At the HSE06 + one-dimensional multiphonon theory level, a Ca<sub>Al</sub>-H<sub>i</sub> pair in w-AlN (overall spin moment 1 μB when the defect charge is -1, 0 μB when it is -2) (remark: one charge is never the lowest (negative U); the pair isn't bound at some charges; such values missed their lab check badly, and real capture can be far faster) shows a direct non-radiative multiphonon capture cross-section for electrons at room temperature, defect initially in charge state -1 of 8.5e-20 cm², a direct non-radiative multiphonon capture cross-section for electrons at 150 K, defect initially in charge state -1 of 9e-21 cm², a direct non-radiative multiphonon capture cross-section for electrons at 450 K, defect initially in charge state -1 of 4.4e-19 cm², an electron capture coefficient C<sub>n</sub> at room temperature by direct multiphonon capture, initial charge state -1 of 1.8e-12 cm³/s and an E<sub>a</sub> of the electron capture cross section around 300 K, defect initially in charge state -1 of 0.10 eV.
According to r2SCAN + one-dimensional multiphonon theory with HSE06 coupling, a Li<sub>Ga</sub>-Zn<sub>Ga</sub> pair in wurtzite GaN (overall spin moment 2 μB when the defect charge is +1, 1 μB when it is 0) (remark: the spin is unsure; other routes probably dominate; such values missed their lab check badly, and real capture can be far faster) has a direct non-radiative multiphonon capture cross-section for electrons at room temperature, defect initially in charge state +1 of 5.3e-24 cm².
At the DD-r2SCAN + one-dimensional multiphonon theory with HSE06 coupling level, a Pt<sub>Si</sub>-F<sub>i</sub> pair in Si-I (total spin moment of 1 μB in the 0 charge state and 0 μB in the -1 charge state, with a metastable structure in the 0 charge state) (remark: from an extrapolated curve; other routes probably dominate; such values missed their lab check badly, and real capture can be far faster) shows a direct non-radiative multiphonon capture cross-section for electrons at room temperature, defect initially in charge state 0 of 1.6e-21 cm² and a σ<sub>p</sub> (direct multiphonon, 300 K, q = -1) of 2.2e-18 cm².
According to HSE06 + one-dimensional multiphonon theory, Hf on Ga's site next to a vacancy of O in beta-Ga2O3 (space group C2/m) (on the Ga site with 6 O neighbours at a mean 2.00 Å and the O site with 4 Ga neighbours at a mean 2.01 Å, net spin 1 μB at charge +2 and 0 μB at charge +1, in a metastable form at charge +2 and +1) (remark: one charge is never the lowest (negative U); the pair isn't bound at some charges; near or past the s-wave limit, so it only shows fast capture; such values missed their lab check badly, and real capture can be far faster) has a direct non-radiative multiphonon capture cross-section for electrons at room temperature, defect initially in charge state +2 of 1.3e-13 cm², a direct non-radiative multiphonon capture cross-section for electrons at 150 K, defect initially in charge state +2 of 1e-13 cm², a direct non-radiative multiphonon capture cross-section for electrons at 450 K, defect initially in charge state +2 of 1.8e-13 cm², an electron capture coefficient C<sub>n</sub> at room temperature by direct multiphonon capture, initial charge state +2 of 3e-06 cm³/s and an E<sub>a</sub> of the electron capture cross section around 300 K, defect initially in charge state +2 of 0.02 eV.
At the DD-r2SCAN + one-dimensional multiphonon theory with HSE06 coupling level, a Ga<sub>Al</sub>-H<sub>i</sub> pair in α-Al<sub>2</sub>O<sub>3</sub> (total spin moment of 1 μB in the -2 charge state and 0 μB in the -3 charge state, with a metastable structure in the -2 charge state) (remark: it has rearranged away from the named sites; the pair isn't bound at some charges; such values missed their lab check badly, and real capture can be far faster) shows a direct non-radiative multiphonon capture cross-section for electrons at room temperature, defect initially in charge state -2 of 1.5e-17 cm².
At the DD-r2SCAN + one-dimensional multiphonon theory with HSE06 coupling level, a Sc<sub>Si</sub>-C<sub>i</sub> pair in 4H-SiC (at the k site of Si, total magnetic moment 0 μ_B for q = +1 and 1 μ_B for q = 0) (remark: from an extrapolated curve; other routes probably dominate; such values missed their lab check badly, and real capture can be far faster) shows a direct non-radiative multiphonon capture cross-section for electrons at room temperature, defect initially in charge state +1 of 1.4e-18 cm².
According to HISS + one-dimensional multiphonon theory with HSE06 coupling, a P<sub>Si</sub>-H<sub>i</sub> pair in α-quartz SiO<sub>2</sub> (total spin moment of 1 μB in the +1 charge state and 0 μB in the 0 charge state, with a metastable structure in the +1 charge state) (remark: one charge is never the lowest (negative U); one vibration describes it poorly; from an extrapolated curve; such values missed their lab check badly, and real capture can be far faster) has a σ<sub>p</sub> (direct multiphonon, 300 K, q = 0) of 1.6e-15 cm².
At the HISS + one-dimensional multiphonon theory with HSE06 coupling level, a N<sub>O</sub>-Ta<sub>Hf</sub> pair in baddeleyite-type HfO<sub>2</sub> (O site with 4 Hf ligands, mean bond length 2.20 Å, net spin moment 1 μB when the charge is -1 and 2 μB when it is -2) (remark: the pair isn't bound at some charges; such values missed their lab check badly, and real capture can be far faster) shows a direct non-radiative multiphonon capture cross-section for electrons at room temperature, defect initially in charge state -1 of 1.5e-18 cm².
According to DD-r2SCAN + one-dimensional multiphonon theory with HSE06 coupling, a Mg<sub>Zn</sub>-F<sub>i</sub> pair in InGaZnO<sub>4</sub> (space group No. 10) (ordered-cation model, N↑ − N↓ equivalent to 2 μB at q = +1 and 1 μB at q = 0, q = 0 not in its lowest-energy configuration but a metastable one) (remark: the same atoms are lower as another defect; the spin is unsure; from an extrapolated curve; other routes probably dominate; such values missed their lab check badly, and real capture can be far faster) has a direct non-radiative multiphonon capture cross-section for electrons at room temperature, defect initially in charge state +1 of 8.4e-21 cm² and a σ<sub>p</sub> (direct multiphonon, 300 K, q = 0) of 2.6e-16 cm².
At the r2SCAN + one-dimensional multiphonon theory with HSE06 coupling level, the Ir<sub>In</sub> defect in cubic In<sub>2</sub>O<sub>3</sub> (In site with 6 O ligands, mean bond length 2.18 Å, net spin moment 3 μB when the charge is +3 and 2 μB when it is +2) (remark: one charge would lose its carrier to a band; from an extrapolated curve; other routes probably dominate; such values missed their lab check badly, and real capture can be far faster) shows a direct non-radiative multiphonon capture cross-section for electrons at room temperature, defect initially in charge state +3 of 2.4e-20 cm².
According to HISS + one-dimensional multiphonon theory with HSE06 coupling, the Va<sub>Hf</sub> defect in HfZrO<sub>4</sub> (space group No. 7) (overall spin moment 0 μB when the defect charge is 0, 1 μB when it is -1) (remark: the same atoms are lower as another defect; a lower electronic state was found; the carrier changes its orbital on the way; one vibration describes it poorly; the host also self-traps holes; other routes probably dominate; such values missed their lab check badly, and real capture can be far faster) has a σ<sub>p</sub> (direct multiphonon, 300 K, q = -1) of 7.7e-21 cm².
According to HSE06 + one-dimensional multiphonon theory, La on Zr's site in monoclinic ZrO2 (space group P21/c) (net spin 1 μB at charge 0 and 0 μB at charge -1) (remark: the same atoms are lower as another defect; the host also self-traps holes; from an extrapolated curve; near or past the s-wave limit, so it only shows fast capture; such values missed their lab check badly, and real capture can be far faster) has a σ<sub>p</sub> (direct multiphonon, 300 K, q = -1) of 4e-14 cm², a σ<sub>p</sub> (direct multiphonon, 150 K, q = -1) of 7.1e-14 cm², a σ<sub>p</sub> (direct multiphonon, 450 K, q = -1) of 2.9e-14 cm², a direct multiphonon rate coefficient for hole capture at room temperature into the defect with initial charge q = -1 of 2.6e-07 cm³/s and an apparent activation energy E<sub>σ</sub> for hole capture at charge -1, from the cross-section near 300 K of -0.02 eV.